Calculated properties

With r2SCAN, we obtain for lithium magnesium bismuth antimonide (LiMg4BiSb2) in R-3m a hole mass in the heaviest direction of 1.25 mₑ, a density-of-states mass of the holes of 0.60 mₑ, a holes' distance to the next band at their edge of 0.14 eV, a holes' least distance to the next band, among the states near their edge of 0.06 eV and a complexity factor of the electrons of 7.2.
With r²SCAN+rVV10, we obtain for Li2SnGeS4 in I-42m a hole mass in the heaviest direction of 0.85 mₑ, a holes' distance to the next band at their edge of 0.48 eV, an electrons' least distance to the next band, among the states near their edge of 0.36 eV and a holes' least distance to the next band, among the states near their edge of 0.34 eV.
Calculations on lithium aluminum antimonide (LiAlSb) in P-3m1 with r²SCAN+rVV10 yield a hole mass in the heaviest direction of 0.66 mₑ, a holes' distance to the next band at their edge of 1.37 eV, an electrons' least distance to the next band, among the states near their edge of 0.46 eV and a least vertical distance from the holes' band to the next, near its edge of 1.28 eV.
With r²SCAN+rVV10, we obtain for calcium indium phosphide (Ca3In2P4) in Pnnm a hole mass in the heaviest direction of 0.83 mₑ, a holes' distance to the next band at their edge of 0.16 eV, an electrons' least distance to the next band, among the states near their edge of 0.00 eV, a holes' least distance to the next band, among the states near their edge of 0.08 eV, a distance from the electrons' edge to the other spin's of 0.00 eV and a distance from the holes' edge to the other spin's of 0.00 eV.
Calculations on rubidium indium chromium bromide (Rb2InCrBr6) in P-1 with r2SCAN yield a hole mass in the heaviest direction of 0.75 mₑ, a holes' distance to the next band at their edge of 0.62 eV, an electrons' least distance to the next band, among the states near their edge of 0.01 eV and a holes' least distance to the next band, among the states near their edge of 0.41 eV.
Calculations on Li3PS4 in I-43m with r²SCAN+rVV10 yield a hole mass in the heaviest direction of 1.06 mₑ, a holes' distance to the next band at their edge of 0.00 eV, a least vertical distance from the electrons' band to the next, near its edge of 1.89 eV and a holes' least distance to the next band, among the states near their edge of 0.00 eV.
With r2SCAN, we obtain for ordered Mg0.6Zn0.4O in I4/mmm (remark: or more) a hole mass in the heaviest direction of 50 mₑ.
With r2SCAN, we obtain for LiCa4Sb2N in I-4m2 a hole mass in the heaviest direction of 0.34 mₑ, a holes' distance to the next band at their edge of 0.00 eV, an electrons' least distance to the next band, among the states near their edge of 0.30 eV, a holes' least distance to the next band, among the states near their edge of 0.00 eV, a distance from the electrons' edge to the other spin's of 0.00 eV and a distance from the holes' edge to the other spin's of 0.00 eV.
Calculations on actinium zinc oxide (Ac2ZnO4) in P4/nmm with r2SCAN (remark: or more) yield a hole mass in the heaviest direction of 50 mₑ.
Calculations on Rb2SnI2Br4 in I4/m with r²SCAN+rVV10 yield a hole mass in the heaviest direction of 2.79 mₑ, a holes' distance to the next band at their edge of 0.00 eV, an electrons' least distance to the next band, among the states near their edge of 3.74 eV, a holes' least distance to the next band, among the states near their edge of 0.00 eV, a distance from the electrons' edge to the other spin's of 0.00 eV and a distance from the holes' edge to the other spin's of 0.00 eV.
Calculations on NaMn2SbSe in I4mm with r2SCAN yield a hole mass in the heaviest direction of 23.62 mₑ, a holes' distance to the next band at their edge of 0.62 eV, an electrons' least distance to the next band, among the states near their edge of 0.13 eV and a holes' least distance to the next band, among the states near their edge of 0.52 eV.
With r²SCAN+rVV10, we obtain for CsMnBi in P4/nmm a hole mass in the heaviest direction of 38.54 mₑ, a holes' distance to the next band at their edge of 0.00 eV, an electrons' least distance to the next band, among the states near their edge of 0.00 eV and a holes' least distance to the next band, among the states near their edge of 0.00 eV.